{"formula": "monoclinic HfO2", "sg": "P21/c", "case": "Ba on Hf's site next to a vacancy of O, charge +1, spin 1/2, on the O site with 3 Hf at a mean 2.08 Å, about C1 symmetry, nucleus: Ba with 8 O at 2.40 to 3.35 Å, part of the defect, 2.42 Å from the atom with the most spin", "xc": "DFT-HSE06", "remark": "this charge is never the stable one; the isotropic part lacks core polarization", "isotropic ¹³⁷Ba hyperfine coupling a [MHz]": 107, "axial ¹³⁷Ba hyperfine coupling b (A∥ = a + 2b) [MHz]": 41.8}